| Compound | Symmetry | System | Method | Remark | Result |
|---|---|---|---|---|---|
| Σ5 (210)[001] symmetric tilt boundary in fcc Cu containing interstitial H | - | 0.14 nm² of boundary per H atom, tensile test along the boundary normal at T = 0 K, in-plane lattice constants held fixed, 30-site bicrystal, shortest in-plane dimension 3.6 Å, boundary separation 12 Å | DFT-r2SCAN | not checked against measurements | change in the ideal tensile strength from the clean boundary's -26.9 % |
| β-Ga2O3 | C2/m | Ca on Ga's site next to a vacancy of O, charge 0, spin 1/2, on the O site with 3 Ga at a mean 1.91 Å and the Ga site with 6 O at a mean 2.00 Å, about C1 symmetry, nucleus: O with 3 Ga at 1.86 to 1.92 Å, 3.5 Å from the atom with the most spin | DFT-HSE06 | this charge is never the stable one | net p spin on the atom (in its PAW sphere) 0.009 electrons |
| the gas-phase ligand exchange TiHCpCl2 + SiH4 → TiH2CpCl + SiH3Cl | - | - | PBE0-D3(BJ)//ωB97X-D3(BJ) | not checked against measurements; the saddle lies below the separated products | activation enthalpy at 298 K (from separated reactants, singlet path) 75.5 kJ/mol |
| a rearranged form of hydroxylated tetragonal SrTiO3(001), SrO-ended, with OH that bridge two Sr and lattice OH, after adsorbing 1.7 HF per nm² | - | 1.21 nm² cell | r2SCAN+rVV10 | - | number of broken back bonds in the cell 0 |
| hexagonal lanthanum oxide | - | V_La-N_O, charge -3, spin 1/2, on the O site with 6 La at a mean 2.73 Å, about C1 symmetry, nucleus: La with 6 O at 2.28 to 2.84 Å and 1 N at 2.73 Å, 2.73 Å from the atom with the most spin, mean of 2 alike | r2SCAN on HSE06 geometries | - | net spin on the atom (in its Voronoi cell) -0.003 electrons |
| gaseous Si(NMe2)(OEt) | - | name: (dimethylamido)(ethoxo)silicon | G0W0@ωB97X-D3(BJ)//ωB97X-D3(BJ) | - | binding energy of occupied level 7 (counted from the highest, with levels of like energy grouped) 14.0 eV; binding energy of occupied level 8 (counted from the highest, with levels of like energy grouped) 14.1 eV; binding energy of occupied level 9 (counted from the highest, with levels of like energy grouped) 14.4 eV; binding energy of occupied level 10 (counted from the highest, with levels of like energy grouped) 15.3 eV; binding energy of occupied level 11 (counted from the highest, with levels of like energy grouped) 15.6 eV; binding energy of occupied level 12 (counted from the highest, with levels of like energy grouped) 15.9 eV |
| silicon vacancy (V_Si) near the interface of SiO2 with (001)-oriented Si0.5Ge0.5 coherently strained to silicon | - | 0.9 Å into the Si0.5Ge0.5 from interface 1, at a site bonded to 1 Ge + 2 O + 1 Si | DFT-HSE06 | one site in one model; the defect moves or rebonds away from this site | net spin moment (charge state -1) 1 μB; shortest distance across the vacancy, O-Si (charge state -1) 1.63 Å; largest Hirshfeld spin of one atom, on Si (charge state -1) 0.25 μB |
| OH-terminated amorphous SiO2 (4.1 OH nm⁻²) | - | band of the umbrella of CH3 bonded to C (one mode per cell) at the reacting site after the step O-H* + O-Si(nPr)Cl2* → (O)2Si(nPr)Cl* + HCl (earlier: Si(nPr)Cl3 binds at O-H and loses Cl as HCl), in-plane cell area of 1.5 nm² | rev-vdW-DF2 | not checked against measurements; one small patch, and a learned potential made the glass; the product may have lower forms | infrared intensity (per cell, field normal to the surface) 1.2 km/mol |